DFT results

fcc Ir Σ11 (113)[1-10] symmetric tilt grain boundary containing Ti solute, one solute atom per 0.86 nm² / RPBE (remark: the same calculation in r2SCAN missed its lab check) / lowest segregation energy, referenced to a substitutional site in bulk Ir (negative values favour segregation) 0.00 eV